{"compound": "ZrSSe", "system": "sheet, two layers, parallel, Se over Se", "method": "HSE06 hybrid DFT", "remark": "doubtful", "ionization potential [eV]": 6.14}
{"compound": "PtSSe", "system": "free-standing 2D crystal, bilayer, one layer rotated by 180°, Se directly above Se", "method": "PBE+D3(BJ)", "remark": "doubtful", "ionization potential [eV]": 5.87}
{"compound": "SnS2", "system": "free-standing 2D crystal, two monolayers stacked with a 180° twist, sulfur above tin", "method": "HSE06@PBE", "ionization potential [eV]": 7.29}
{"compound": "InTe", "system": "free-standing 2D crystal", "method": "optB86b-vdW", "ionization potential [eV]": 5.62}